According to r²SCAN (VASP), C solute atom at an As lattice site, coherent TB on (111), in GaAs (F$\bar{4}$3m) (rotation twin, charge state -1, relative to the same bulk site on the lower-energy side of the polar boundary) (remark: not checked against measurements; uncertain by about 0.005 eV from the potential step across the fault) has an E$_{site}$ at d = 1.2 Å from the fault center (cation-face side, hexagonal layer) of 0.047 eV, a site energy E$_{site}$ in cubic (ABC) stacking at a distance of 2.1 Å from the central plane of the fault in the anion-face direction of 0.017 eV, a relative energy of the site with local cubic stacking 4.5 Å from the fault midplane on the cation-face side of 0.003 eV and a site energy E$_{site}$ in cubic (ABC) stacking at a distance of 5.3 Å from the central plane of the fault in the anion-face direction of -0.002 eV.
At the HSE06 on r²SCAN geometries (VASP) level, S on As's site at the coherent twin boundary on (111) in BAs (F-43m) (a rotation twin, charge +1, relative to its site in the bulk on the polar fault's lower-energy side) (remark: not checked against measurements; uncertain by about 0.005 eV from the potential step across the fault) shows an E$_{site}$ at d = 1.1 Å from the fault center (cation-face side, hexagonal layer) of 0.054 eV, a site energy E$_{site}$ in cubic (ABC) stacking at a distance of 1.7 Å from the central plane of the fault in the anion-face direction of 0.005 eV and a site energy E$_{site}$ in cubic (ABC) stacking at a distance of 4.5 Å from the central plane of the fault in the anion-face direction of -0.002 eV.